Crystal; Case; Method; Remark; Result
ZrC contact on GaN (0001); -; r2SCAN with HSE06 band edges; this method failed its lab check; "electron injection barrier 0.58 eV; hole injection barrier 2.58 eV"
P in place of Si at the interface of C49-TiSi2(021) on Si(110); 1.19×10¹⁴ per cm²; r2SCAN meta-GGA; "an idealized interface; this method failed its lab check"; "ΦBn 0.42 eV; Schottky barrier height for holes 0.36 eV"